Crystal & Space group & System & Method & Surface energy [J/m²] \\
\hline
(10-10)-oriented hexagonal Ti4GeB2N2 surface & P-6m2, no. 187 & - & r²SCAN & 2.08 \\
Ga8Ge & Fmmm & (031) surface & r²SCAN & 0.54 \\
(10-17)-oriented rhombohedral SiS2F12 surface & R-3, no. 148 & - & r2SCAN+rVV10 & 0.16 \\
(11-20)-oriented rhombohedral Ga4HgP4Se surface & R3m, no. 160 & - & r²SCAN & 0.66 \\
hexagonal chromium diboride (CrB2) & P63/mmc, no. 194 & (20-23) facet, without spin polarization & r²SCAN & 3.10 \\
Cr2B5 & P-3m1 & (10-12) surface & r²SCAN & 2.56 \\
(130)-oriented orthorhombic Ga2SbAs surface & Pmn21, no. 31 & - & r2SCAN+rVV10 & 0.63 \\
(011)-oriented monoclinic BONH2 surface & P21/m, no. 11 & - & r2SCAN+rVV10 & 0.12 \\
TiVTc4 & P4/mmm & (203) surface & PBEsol & 3.24 \\
cubic LiSr6Mg23 intermetallic & Fm-3m, no. 225 & (100) facet, alternative termination & r²SCAN & 0.70 \\
(110)-oriented L21 MnCo2Ge surface & - & - & r²SCAN & 2.06 \\
CaO2 & Pa-3 & (100) surface & r²SCAN & 0.73 \\